Calculated properties

Formula & Functional & Remark & ΔE‡ from the separately adsorbed reactants [eV] \\
\hline
the reaction HF* + O* → OH* + F* on Ru(0001) & optB88-vdW//rev-vdW-DF2 & the same calculation in rev-vdW-DF2 missed its lab check & 0.13 \\